Calculated properties

Ta4Mo3 (P6/mmm) by PBEsol => cell volume per atom 17.1 Å³ per atom